DFT results

* In4Ga3O9(AsO4) (space group R-3), (0001) slab: band alignment in G0W0 (on r²SCAN's bands) ionization energy (G0W0) 11.81 eV, G0W0 electron affinity of the most stable surface 7.90 eV